Computed values

RbGeBr₃ in R3m, No. 160 by r2SCAN+rVV10 -> formation energy -1.17 eV/atom
Ti₇Cl₁₆ in P2₁/c, No. 14 by r2SCAN+U -> mean Bader charge (Ti) 1.66 e, mean Bader charge (Cl) -0.73 e
C20H22N2O in P1 by HSE06 hybrid DFT -> calculated least direct gap 4.31 eV, calculated band gap with spin-orbit coupling 4.31 eV
Pd5PtAs in P4/mmm by r2SCAN meta-GGA -> mean Bader basin volume (Pd) 15.6 Å³, mean Bader basin volume (Pt) 17.7 Å³, mean Bader basin volume (As) 13.6 Å³
Sc₂ZnGa in P4/mmm, No. 123 by r2SCAN meta-GGA (remark: metallic, and in good metals electrons carry most of the heat) -> electronic thermal conductivity by Wiedemann Franz at 300 K (PBEsol) 33 W/(m K), bulk over shear modulus 1.65, longitudinal sound speed 5.49 km/s, transverse sound speed 3.18 km/s, mean sound speed 3.53 km/s, Debye temperature 397 K, minimum lattice thermal conductivity 0.94 W/(m K)
K₂NaAgSe₂ in Ibam, No. 72 by r2SCAN+rVV10 -> electron effective mass 0.25 m_e
VIr₂Pt in Ama2, No. 40 by r2SCAN meta-GGA -> unscreened plasma energy of free electrons 3.95 eV, least unscreened plasma energy over polarisations 3.61 eV, sunlight absorbed by an opaque piece 35 %, daylight through a 10 nm film 7 %, width of hyperbolic range 0.00 eV, mean interband ε2 from 800 to 2500 nm 54
C7H8BNO2 in P212121 by r2SCAN+rVV10 -> electron density of states mass 9.2 m_e, effective density of conduction states at 300 K 7e+20 per cm³, distance to the next conduction band 0.00 eV, hole density of states mass 23 m_e, effective density of valence states at 300 K 2.8e+21 per cm³, distance to the next valence band 0.00 eV
Zr₅ZnSb₉ in P4/n, No. 85 by r2SCAN meta-GGA -> states at the Fermi level per eV per atom of its element (Zr 4d) 0.47, states at the Fermi level per eV per atom of its element (Zn 3d) 0.010, states at the Fermi level per eV per atom of its element (Sb 5s) 0.022, states at the Fermi level per eV per atom of its element (Sb 5p) 0.18
Y₂GeTe in R3̄m, No. 166 by r2SCAN+rVV10 -> bulk modulus 66 GPa
CaLaTeSe in R3m, No. 160 by r2SCAN+rVV10 -> wavelength (dip in reflectance) 600 nm, reflectance (dip in reflectance) 13 %
Cu2Co3O8 in P-1 by r2SCAN+U -> bulk over shear modulus 1.89, longitudinal sound speed 7.61 km/s, transverse sound speed 4.24 km/s, mean sound speed 4.72 km/s, Debye temperature 676 K, minimum lattice thermal conductivity 2.1 W/(m K)
Sc₅PtAu₄ in P4/mmm, No. 123 by r2SCAN meta-GGA -> elastic constant (C11) 163 GPa, elastic constant (C12) 104 GPa, elastic constant (C13) 102 GPa, elastic constant (C33) 162 GPa, elastic constant (C44) 53.4 GPa, elastic constant (C66) 52.6 GPa
Au₃Zn₈ in C2/m, No. 12 by r2SCAN meta-GGA -> reflectance (450 nm) 73 %, reflectance (550 nm) 78 %, reflectance (633 nm) 79 %, reflectance (650 nm) 79 %
Mg6ZnSn in P4/mmm by r2SCAN meta-GGA -> mean Bader basin volume (Mg) 11.3 Å³, mean Bader basin volume (Zn) 45.6 Å³, mean Bader basin volume (Sn) 54.8 Å³
LaGaSe2 in P21/m by r2SCAN+rVV10 -> formation energy -1.59 eV/atom
CePd₂Al₂ in P4/nmm, No. 129 by r2SCAN meta-GGA -> formation energy -0.86 eV/atom
Sr₂YbSbBr₃ in P4/mmm, No. 123 by r2SCAN + SOC -> valence spin splitting 0.00 meV, valence spin splitting coefficient α 0.00 eV Å, conduction spin splitting 0.00 meV, conduction spin splitting coefficient α 0.00 eV Å
Y₂MgAg₆ in C2/m, No. 12 by r2SCAN meta-GGA -> permittivity at 633 nm (ε1) -1.1, permittivity at 633 nm (ε2) 12
Sc2NiPdSb2 in Pm by r2SCAN + SOC -> valence split off energy 0.17 eV, valence spin splitting 0.00 meV, valence spin splitting coefficient α 0.08 eV Å, conduction spin splitting 0.00 meV, conduction spin splitting coefficient α 0.08 eV Å
KBa₂TcO₆ in P2₁/c, No. 14 by r2SCAN shifted to the HSE06 gap -> refractive index at long wavelengths 2.25, electronic permittivity 5.07, refractive index at 589 nm 2.45, birefringence at long wavelengths 0.025, birefringence at 589 nm 0.031, onset of direct absorption at 1 per μm 2.85 eV
Ni₅GaB₂ in Immm, No. 71 by r2SCAN meta-GGA -> mean Bader basin volume (Ni) 10.6 Å³, mean Bader basin volume (Ga) 12.6 Å³, mean Bader basin volume (B) 7.2 Å³
La₂MgPtO₆ in R3̄, No. 148 by r2SCAN meta-GGA -> elastic constant (C11) 273 GPa, elastic constant (C12) 126 GPa, elastic constant (C13) 118 GPa, elastic constant (C33) 214 GPa, elastic constant (C44) 83.9 GPa, elastic constant (C14) -13.0 GPa
Ca₃Rh₂As₄ in C2/m, No. 12 by r2SCAN meta-GGA -> unscreened plasma energy of free electrons 2.51 eV, least unscreened plasma energy over polarisations 0.93 eV, lowest plasmon 15.96 eV, plasmonic quality −ε1/ε2 at 633 nm 0.05, sunlight absorbed by an opaque piece 50 %, daylight through a 10 nm film 35 %